Compound & Space group & Theory & ΔH_f [eV/atom] \\
\hline
H3Li3O2 & No. 139 & rev-vdW-DF2 & -1.26 \\